Task: estimate the PW6B95-D3(BJ)//ωB97X-D3(BJ) result for the gas-phase protolysis Ti(CH3)2Cp2 + HI → Ti(CH3)2CpI + CpH (remark: the same calculation in ωB97M-V missed its lab check on activation energies).
Answer: singlet TS enthalpy at 298 K with respect to the isolated reactants (step 1 of 2) 87.5 kJ mol⁻¹

Task: estimate the PBE0-D3(BJ)//ωB97X-D3(BJ) result for the gas-phase reaction Hf(MeCp)2(CH3)2 + HOSiH2OSiH2OH → Hf(OSiH2OSiH2OH)(MeCp)2(CH3) + CH4 (path: direct proton transfer from the second OH; second reactant: a molecular model of a pair of neighbouring silanols; surface modeled: silica) (remark: not checked against measurements).
Answer: singlet TS enthalpy at 298 K with respect to the isolated reactants (step 1 of 2) 5.2 kJ mol⁻¹

Task: estimate the PBE0-D3(BJ)//ωB97X-D3(BJ) result for the gas-phase reaction Ti(N(CH3)2)4 + Si(NH2)4 → Ti(N(CH3)2)3(NH2) + Si(NH2)3(N(CH3)2) (second reactant: a molecular model of an amino group; surface modeled: silicon nitride) (remark: not checked against measurements; DFT didn't confirm the whole path; a lower saddle may exist).
Answer: singlet TS enthalpy at 298 K with respect to the isolated reactants (step 2 of 2) 40.2 kJ mol⁻¹

Q: What does r2SCAN-D4//ωB97X-D3(BJ) give for the O-atom transfer Ir(CH₂CHCH₂)(CO)₂(g) + N₂O(g) → IrO(CH₂CHCH₂)(CO)₂(g) + N₂(g) (remark: the same calculation in ωB97M-V missed its lab check on activation energies; a far lower saddle may exist)?
A: The singlet TS enthalpy at 298 K with respect to the isolated reactants (step 1 of 2) is 162.7 kJ mol⁻¹.

Task: estimate the CCSD(T)//ωB97X-D3(BJ) result for the ligand redistribution ReF₆(g) + BH₃(g) → ReHF₅(g) + BH₂F(g) (remark: not checked against measurements; strong spin-orbit coupling is left out; its basis overbinds saddles with such heavy atoms, so the barrier is probably too low).
Answer: transition-state enthalpy at 298 K relative to the separated reactants, doublet path, step 2 of 2 -44.6 kJ mol⁻¹

Q: What does ωB97M-V//ωB97X-D3(BJ) give for the gas-phase ligand exchange Ir(acac)(cod) + AlCl3 → Ir(cod)Cl + Al(acac)Cl2 (acac: acetylacetonate, cod: 1,5-cyclooctadiene) (remark: not checked against measurements; a lower saddle may exist)?
A: The singlet TS enthalpy at 298 K with respect to the isolated reactants (step 2 of 2) is -136.6 kJ mol⁻¹.

Q: What does ωB97M-V//ωB97X-D3(BJ) give for the gas-phase formation of Si(NH₂)₄ and HCl from SiCl(NH₂)₃ and NH₃ by protonolysis (remark: this method missed its lab check on activation energies)?
A: The singlet TS enthalpy at 298 K with respect to the isolated reactants (step 2 of 2) is 2.4 kJ mol⁻¹.

Task: estimate the ωB97M-V//ωB97X-D3(BJ) result for the gas-phase ligand exchange Co(Me-amd)2 + Al(CH3)3 → Co(Me-amd)(CH3) + Al(Me-amd)(CH3)2 (Me-amd: N,N'-dimethylacetamidinate) (remark: not checked against measurements).
Answer: transition-state enthalpy (298 K, quartet, step 2 of 2) relative to infinitely separated reactants -77.7 kJ mol⁻¹